DFT results

ωB97X-D3(BJ) run on gaseous SiF3(OSiMe3)⁺, doublet, cation of: trifluoro(trimethylsiloxy)silane finished: largest F-Si-O angle (at the central atom) = 109 degrees
ωB97X-D3(BJ) run on gaseous SiF4(thf), name: tetrafluoro(tetrahydrofuran)silicon finished: maximum bond angle θ(F-Si-O) = 179 degrees